Calculated properties

r2SCAN+rVV10 on rev-vdW-DF2 geometries run on bare Cu(111) substrate, ordered monolayer of the alkyne C20H38 (R-C≡CH → RCC* + ½ H2, R = octadecyl), coverage 4.55 molecules nm⁻², 1 per surface cell (remark: this kind of calculation missed its lab check; such changes were mostly too negative) finished: change in work function on coating = -1.96 eV
transition-state theory on r2SCAN+rVV10 run on a-InGaZnO₄ (6.9 OH/nm²), reaction O-H* + Hf(NMe2)4 → O-Hf(NMe2)3* + HNMe2 (Hf(NMe2)4 = tetrakis(dimethylamido)hafnium) at a full inhibitor layer of (dimethylamino)trimethylsilane (bound by SiMe3(NMe2) + H* → SiC3H9* + C2H7N; 3.4 per nm²), less one molecule per cell,, 1.16 nm² periodic slab, gas held at 10 Pa (remark: not checked against measurements; one patch of a glass that a learned potential made; the slab has a lower form; with estimated vibrations) finished: Arrhenius activation energy of the reaction from the adsorbed state (250 °C) = 0.94 eV, log10 of the prefactor of the reaction from the adsorbed state in s⁻¹ (250 °C) = 8.6, log10 of the rate constant of the reaction from the adsorbed state in s⁻¹ (250 °C) = -0.4, log10 of the reverse rate constant in s⁻¹ (250 °C) = 6.5, log10 of the reaction probability per collision (250 °C) = -12.9
transition-state theory on optB88-vdW//r2SCAN+rVV10 run on a-SiO₂ (4.1 OH/nm²), reaction O-H* + CoCp2 → O-Co(C5H5)* + CpH (CoCp2 = bis(cyclopentadienyl)cobalt) at a full inhibitor layer of acetic acid (bound by AcOH + OH* → C2H3O2* + H2O; 3.4 per nm²), less one molecule per cell,, 1.45 nm² periodic slab, gas held at 10 Pa (remark: not checked against measurements; its electronic state is in doubt; one patch of a glass that a learned potential made; the slab has a lower form; with estimated vibrations) finished: log10 of the rate constant of desorption of the gaseous product in s⁻¹ (250 °C) = 9.0
r2SCAN run on W (tungsten) (space group Im-3m, no. 229), Co_W at the unstable stacking fault along the 1/2[11-1] slip path on (112) finished: magnetic moment of Co (on the site nearest the fault plane) = 1.64 μB, magnetic moment of Co (far from the fault) = 1.89 μB
r2SCAN+rVV10 run on wurtzite Al0.67Sc0.33N with La on 16.7% of the cation sites, stress-free, one quasi-random Al24Sc16La8N48 cell, uniform polarization reversal through the layered hexagonal structure finished: mean travel of the anions relative to the cations = 1.042 Å, effective charge of an anion over its travel = -3.00 e
transition-state theory on optB88-vdW//r2SCAN+rVV10 run on clean ruthenium (0001) surface, reaction RuO4 → RuO3* + O* at a full inhibitor layer of butylphosphonic acid (bound by BuPO3H2 → PC4H10O3* + ½ H2; 5.7 per nm²), less one molecule per cell,, 1.57 nm² periodic slab, gas held at 10 Pa (remark: not checked against measurements; from a constrained structure, not a true saddle; other bonds change too; the adsorbed precursor is ionized, so this holds only at about one per cell; the rate leaves out the wait in a deeper state, so may be far too fast; the reference layer relaxed to a lower form; the top may be a constrained point on the way into the layer; with estimated vibrations) finished: log10 of the net rate per site in s⁻¹, ignoring competing reactions (150 °C) = 4.3, log10 of the net rate per site in s⁻¹, ignoring competing reactions (250 °C) = 4.3, log10 of the net rate per site in s⁻¹, ignoring competing reactions (350 °C) = 4.2
transition-state theory with Eckart tunneling on PBE0-D3(BJ)//ωB97X-D3(BJ) run on gas-phase reaction Si(CH3)3(N(CH3)2) + Si(NH2)(OSiH3)3 → Si(CH3)3(NHSi(OSiH3)3) + HN(CH3)2, second reactant: a molecular model of an amino group on oxide; surface modeled: silicon oxynitride (remark: not checked against measurements) finished: log10 of the rate constant in cm³ molecule⁻¹ s⁻¹ (100 °C, high-pressure limit) = -31.5, log10 of the rate constant in cm³ molecule⁻¹ s⁻¹ (200 °C, high-pressure limit) = -28.6, log10 of the rate constant in cm³ molecule⁻¹ s⁻¹ (300 °C, high-pressure limit) = -26.7, log10 of the rate constant in cm³ molecule⁻¹ s⁻¹ (400 °C, high-pressure limit) = -25.4
r2SCAN run on Au (gold) (space group Fm-3m, no. 225), Sc_Au at the unstable stacking fault along the 1/6[11-2] slip path on (111) finished: Bader charge of Sc (on the site nearest the fault plane) = 1.75 e, distance from Sc to its nearest atom (on the site nearest the fault plane) = 2.845 Å, Bader charge of Sc (far from the fault) = 1.74 e, distance from Sc to its nearest atom (far from the fault) = 2.896 Å, relaxation volume (far from the fault) = 1.7 Å³